Within PBEsol on HSE06 geometries, the Au–B complex (Au_Si–B_Si) in Si (charge 0, spin 1, about C1 symmetry, nucleus: Si with 4 Si at 2.35 to 2.39 Å, 3.6 Å from the atom with the most spin, mean of 2 alike) (remark: the ground state is unsure) is found to have a site spin magnetisation (Voronoi-cell integration) of 0.044 electrons.
Within PBEsol on HSE06 geometries, substitutional O on the N site in β-Si3N4 (charge -2, spin 1/2, on the N site with 3 Si at a mean 1.74 Å, about C1 symmetry, nucleus: Si with 1 O at 1.65 Å and 3 N at 1.75 to 1.82 Å, with the most spin) (remark: this charge is never the stable one) is found to have a site spin magnetisation (Voronoi-cell integration) of 0.240 electrons.
Within HSE06 hybrid DFT, Ta in an interstitial position in monoclinic HfO2 in P21/c (charge 0, spin 1/2, about C1 symmetry, nucleus: Hf with 7 O at 2.03 to 2.26 Å, 5.19 Å from the atom with the most spin) is found to have a site spin magnetisation (Voronoi-cell integration) of 0.006 electrons and an integrated d spin density inside the atomic PAW sphere of 0.006 electrons.
The vacancy–O complex (V_Si–O_i) in 4H-SiC (4H polytype, charge +1, spin 1/2, on the hexagonal site of Si, about Cs symmetry, nucleus: C with 3 Si at 1.84 Å, with the most spin) was studied in r2SCAN on HSE06 geometries (remark: a lower, rearranged state exists), where its site spin magnetisation (Voronoi-cell integration) equals 0.700 electrons.
An oxygen–silicon divacancy (V_O–V_Si) in α-quartz SiO2 in P3221 (charge -1, spin 1/2, about C1 symmetry, nucleus: Si with 4 O at 1.60 to 1.65 Å, 3.74 Å from the atom with the most spin) was studied in PBEsol on HSE06 geometries, where its site spin magnetisation (Voronoi-cell integration) equals 0.012 electrons.